First-principles data

r2SCAN ΔSCF on r2SCAN+rVV10 geometries predicts that a C atom (bonded to 3 H and C) of intact adsorbed acetic acid on adsorbate-free Ru(0001) (coverage 0.99 per nm²) (remark: not checked against measurements) has a ΔBE_initial(C 1s) vs C bonded to 3 H and C in gas-phase AcOH (adsorbate-free surface WF added) of 1.16 eV.